formula & space group & case & method & remark & result \\
\hline
K2HfH6 & P-62m & - & HSE06 & - & calculated smallest direct gap 5.261 eV \\
InGaMgO4 & Imma & - & PBEsol & without LO-TO splitting & highest zone-center phonon frequency 626 cm⁻¹ \\
CrCo2 intermetallic & #194 & - & r2SCAN & without LO-TO splitting & highest zone-center phonon frequency 340 cm⁻¹ \\
Rb2LiTlCl6 (rubidium lithium thallium chloride) & #225 & - & r2SCAN+D4 & - & calculated smallest direct gap 2.101 eV \\
ordered LiIn0.5Ga0.5Se2 & #82 & at 4.5 GPa & B3LYP & - & calculated smallest direct gap 3.288 eV \\
Zn3InAlS6 (zinc indium aluminum sulfide) & #160 & - & PET-OMAD-S+D3(BJ) (machine-learned potential) & - & volume 19.3 Å³ per atom \\
CuZnHgBSe4 & #82 & - & r2SCAN & - & density 6.507 g/cm³; mean distance to the nearest neighbour 2.244 Å; lattice constant a 5.668 Å; lattice constant c 10.43 Å; mean distance from the Se site to its first shell of neighbours 2.081 Å \\
Cd4Zn3S6Se & #160 & - & r2SCAN0 & - & calculated smallest direct gap 2.702 eV \\
ordered Al0.25In0.25Ga0.5As0.75Sb0.25 & #38 & +4.5% biaxial strain in the (001) plane & HISS+SOC & - & calculated smallest direct gap 0.407 eV; energy relative to the unstrained cell 34.00 meV/atom; mean in-plane stress, positive in tension 4.605 GPa \\
Zn2Hg2SSe3 & P3m1 & - & r2SCAN & doubtful: the gap is so narrow that the bands may be inverted & mean electron effective mass 0.05 electron masses \\
Mn2CoSn intermetallic & #216 & - & optB88-vdW & doubtful: the run may have ended in a false, metastable or unconverged electronic or spin state & spin polarisation near the Fermi level -60.11 %; largest spin moment on one atom 3.296 μB \\
Ca2SnF8 (calcium tin fluoride) & #12 & +2.25% shear strain between [010] and [001] & r2SCAN & - & static dielectric constant 7.1 \\